Simulation summary

At the r2SCAN with spin–orbit coupling level, Fe4Pd15Pt (space group P4/mmm) shows a magneto-crystalline anisotropy energy density K_MCA of -0.28 MJ/m³ and a magnetocrystalline energy of -0.13 meV per magnetic atom.
At the DFT (r2SCAN) level, CoO5PdSr2 (space group Cmc21) shows a paramagnetic Curie–Weiss temperature of -105 K.
According to DFT (r2SCAN), gold-197 Mössbauer spectra of AuCu3Zn2 (space group C2/c) has a nuclear quadrupole splitting of Au of 1.00 mm/s, a main component Vzz of the EFG tensor at Au of 9.40 ×10²¹ V/m² and a quadrupole asymmetry parameter for gold of 0.05.
At the r2SCAN+U level, CsEu2Cl5 (space group I4/mcm) shows a paramagnetic Curie–Weiss temperature of 9.3 K.
At the HSE06 with spin–orbit coupling level, negative charge carriers (e⁻) in Mg4STe3 (space group Pmn21) shows a maximum PF/τ at 300 K of 2.3 ×10¹⁰ W/(m K² s), a maximum PF/τ at 600 K of 12 ×10¹⁰ W/(m K² s) and a maximum PF/τ at 900 K of 26 ×10¹⁰ W/(m K² s).
At the r2SCAN+rVV10 shifted to the HSE06 gap level, AuCl6CuK2 (space group I4/mmm) shows a 589 nm refractive index of 1.28.
According to r2SCAN with spin–orbit coupling, valence-band holes in Al3C3Sc (space group P63/mmc) (remark: The undoped crystal's own electrons and holes change the coefficient by 10 μV/K or more up to 10¹⁹ per cm³ at 600 K and up to 10²⁰ at 900 K, and the second set's often at heavier doping and lower temperature too. Those values, of which some even have their sign reversed, hang on the gap, and on giving electrons and holes the same relaxation time. r2SCAN usually makes a gap too narrow. HSE06 gives these bands a gap of 0.74 eV) has a Seebeck coefficient S at T = 900 K and doping concentration 1e+18 cm⁻³ of -39 uV/K and a Seebeck coefficient S at T = 900 K and doping concentration 1e+19 cm⁻³ of 43 uV/K.
According to DFT (r2SCAN), the SrO–GaP interface (remark: a learned potential made the glass; this method failed its lab check) has a density of the insulating layer of 4.264 g/cm3 and an ε_inf (insulator) of 3.365.
According to r2SCAN with HSE06 band edges, La on Ba's site in BaSr2AlO4F (space group I4/mcm) (in the growth that favours it most) (remark: further charges may be stable) has a formation energy ΔEf with the Fermi level at the center of the bandgap of -0.25 eV.
At the DFT (r2SCAN) level, Sr4Zn3 (space group R-3m) shows an ωp of 1.98 eV, a root-mean-square Fermi velocity of 2.89 ×10⁵ m/s, an interconnect figure of merit ρλ of 39.2 ×10⁻¹⁶ Ω m², a lowest plasma frequency ωp of 1.82 eV, a largest intraband plasma frequency of 2.06 eV and a resistivity–mean free path product along the best axis of 36.7 ×10⁻¹⁶ Ω m².
At the r2SCAN+rVV10 level, KCeCoSe3 (space group Cmcm) shows an average Bader charge of K of 0.82 e, an average Bader charge of Ce of 1.80 e, an average Bader charge of Co of 0.65 e and an average Bader charge of Se of -1.09 e.
At the r2SCAN with spin–orbit coupling level, FeN6Ti5 (space group C2/m) shows an orbital magnetic moment of iron with spins along the b axis of 0.045 μ_B and an orbital magnetic moment of iron with spins along [1 0 0.93] of 0.044 μ_B.
According to PBEsol on HSE06 bands with spin–orbit coupling, negative charge carriers (e⁻) in HfO4Zr (space group Cmmm) (remark: The power factor isn't converged with the carriers' mesh of wavevectors) has an a-axis conductivity mass at 300 K of 0.59 m_0, a conductivity effective mass m*b (300 K) of 12 m_0 and a conductivity effective mass along the c axis at 300 K of 0.70 m_0.
According to DFT (r2SCAN), CaInIrO6 (space group P-31c) has a DOS at EF with SOC of 0.37 per eV per atom.
According to hybrid DFT (HSE06), the (Si_Al + V_O) complex in theta-Al2O3 has a complex binding energy (Fermi energy at mid-gap, positive if bound) of 0.35 eV and a complex binding energy (neutral defects, positive if bound) of 1.16 eV.
At the r2SCAN with HSE06 band edges level, a B_Hf center in m-HfO2 (at the chemical potential limit most favorable to the defect) shows a formation energy ΔEf with the Fermi level at the center of the bandgap of 1.18 eV.
According to r2SCAN with HSE06 band edges, La on Ba's site in Ba4Hf3O10 (space group I4/mmm) (site 4e at 0 0 0.3, in the growth that favours it most) (remark: further charges may be stable) has a defect formation energy at the valence band maximum (q = +1) of -3.50 eV.
According to DFT (r2SCAN), taaffeite (Al8BeMg3O16) has a scattering efficiency of the most intense Raman band of 3.3 ×10⁻⁹ per cm per sr and a Raman efficiency (total) of 20 ×10⁻⁹ per cm per sr.
At the DFT (r2SCAN) level, AuC2ZnZr4 (space group P-6m2) shows a main component Vzz of the EFG tensor at C of 0.07 ×10²¹ V/m².
At the DFT (r2SCAN) level, RbHg2F8 (space group P-1) shows a main component Vzz of the EFG tensor at Hg of 14.7 ×10²¹ V/m² and a quadrupole asymmetry parameter for mercury of 0.17.
According to DFT (r2SCAN), amorphous Sb29Se71 has a static dielectric constant ε0 of 19.948.
According to r2SCAN with spin–orbit coupling, Ba2BiMgSb (space group Cmc21) (remark: The undoped crystal's own electrons and holes change the coefficient by 10 μV/K or more up to 10¹⁸ per cm³ at 900 K, and the second set's often at heavier doping and lower temperature too. Those values hang on the gap, and on giving electrons and holes the same relaxation time. r2SCAN usually makes a gap too narrow. HSE06 gives these bands a gap of 0.82 eV) has an undoped electrical conductivity over relaxation time at 300 K of 1.1e-06 ×10¹⁸ per Ω m s.
At the hybrid DFT (HSE06) level, Cr on Si's site in zinc-blende GeSi (space group F-43m) (remark: further charges may be stable) shows a zero-phonon line for hole capture in charge state -1 of 0.58 eV, a relaxation energy E_rel (hole capture, initial charge -1) of 0.15 eV, an average vibrational quantum for hole capture by a center of charge -1 of 28 meV, a luminescence band maximum for radiative capture of a hole by the defect with charge -1 of 0.43 eV and an emission bandwidth at 300 K for hole capture by a center of charge -1 of 0.22 eV.
At the DFT (r2SCAN) level, La5SnZn2 (space group I4/mcm) shows a pressure derivative of the highest mode frequency of 4.1 cm-1/GPa, a mode Grüneisen parameter γ of the highest optical phonon of 1.30, a smallest Gruneisen parameter of phonon modes at 50 cm-1 and above of -1.4 and a bulk modulus of elasticity of 42 GPa.
At the DFT (r2SCAN) level, MnPtZr2 (space group P4/mmm) shows a main component Vzz of the EFG tensor at Pt of -18.1 ×10²¹ V/m² and a quadrupole asymmetry parameter for platinum of 0.00.
According to DFT (r2SCAN), Eu2KMoO6 (space group C2/m) has an average Bader charge of K of 0.85 e, an average Bader charge of Eu of 1.89 e, an average Bader charge of Mo of 2.72 e and an average Bader charge of O of -1.22 e.
At the HSE06 with spin–orbit coupling level, P3Re (space group Pnma) shows a c-axis Seebeck coefficient αc (undoped, T = 300 K) of 40 uV/K, a c-axis Seebeck coefficient αc (undoped, T = 600 K) of 36 uV/K and a c-axis Seebeck coefficient αc (undoped, T = 900 K) of 26 uV/K.
According to DFT (r2SCAN), SZr (space group P4/nmm) has a fraction of daylight transmitted by a 10-nm-thick film of 32 %.
According to r2SCAN with HSE06 band edges, Si on Al's site in SrAl2O4 (space group P21) (site 2a at 0.22 0.32 0.71) (remark: further charges may be stable) has a (+1/-1) charge transition level below the CBM of 0.08 eV.
According to r2SCAN+U, F6Mn3S2Si (space group C2) has a me* (DOS) of 0.63 m_0, an effective density of states at the conduction band edge at 300 K of 1.3e+19 per cm³, a separation between the lowest conduction band and the next one of the same spin of 0.44 eV, a hole effective mass mp* of 2.7 m_0, a hole DOS effective mass of 3.2 m_0 and an effective valence band density of states (300 K) of 1.4e+20 per cm³.
According to r2SCAN with spin–orbit coupling, Sc4Co3 (space group R-3m) has a magneto-crystalline anisotropy energy density K_MCA of 0.0021 MJ/m³ and a magnetocrystalline energy of 0.0005 meV per magnetic atom.
At the DFT (r2SCAN) level, AcOsRuSi2 (space group I-4m2) shows a main component Vzz of the EFG tensor at Os of 19.7 ×10²¹ V/m², a quadrupole asymmetry parameter for osmium of 0.00, a magnitude of e²qQ/h at the Os site of 409 MHz and a highest Os NQR frequency of 204 MHz.